Simulation summary

When a neutral As-on-Al antisite (site 5 of 5) in Al5As3Sb2 (space group R3m) (40-atom cell, from the pure elements) is calculated with PET-OMat-S (machine-learned potential), the formation energy is 1.7 eV.
We ran LDA on a Ni_Cu^× center in Ti2Ni3Cu3 intermetallic (space group R32, rhombohedral) (32-atom supercell, referenced to the pure elements) (remark: doubtful: it includes the strain energy of another functional's geometry) and found that its formation energy is -0.2 eV.
When a Vac_Zn^× center (site 3 of 4) in cadmium zinc oxide Cd3Zn4O7 (space group R3m, rhombohedral) (42-atom supercell, referenced to the pure elements) is calculated with AM05 (remark: doubtful: it includes the strain energy of another functional's geometry), the formation energy is 5.5 eV.
When a Pd_Ca^× center in CaPd2GeSi (space group P4/nmm, tetragonal) (30-atom supercell, referenced to the pure elements) is calculated with HSE (remark: doubtful: it includes the strain energy of another functional's geometry), the formation energy is 2.0 eV.
We ran GGA-PBEsol on a Vac_Bi^× center (8-fold site) in HfZr2Ni4Bi4 intermetallic (space group Fmm2, orthorhombic) (33-atom supercell, referenced to the pure elements) and found that its formation energy is 4.6 eV.
When an Y_i^× center in Y8C4Bi (space group C2/m, monoclinic) (26-atom supercell, referenced to the pure elements) is calculated with HSE (remark: doubtful: it includes the strain energy of another functional's geometry), the formation energy is 3.5 eV.
When a Vac_C^× center (site 3 of 3) in titanium tantalum aluminum carbide Ti3Ta2Al2C3 (space group R3m, rhombohedral) (40-atom supercell, referenced to the pure elements) is calculated with HSE (remark: doubtful: it includes the strain energy of another functional's geometry), the formation energy is 3.6 eV.
When a Vac_Se^× center (next to 3 Ag and 1 Sn) in silver tin selenide Ag2SnSe3 (space group Cm, monoclinic) (36-atom supercell, referenced to the pure elements) is calculated with r2SCAN+D3(BJ)-ATM, the formation energy is 1.2 eV.